Calculated properties

| formula | symmetry | case | theory | remark | result |
|---|---|---|---|---|---|
| SnNi₂Sb | P6̄m2, hexagonal | - | BLYP | - | volume 18.7 Å3/atom |
| Cs4Pt2S2TeSe | Cm | at 4 GPa | DFT-PBEsol | doubtful | ⟨ε∞⟩ 7.008; polarization-averaged long-wavelength refractive index 2.647 |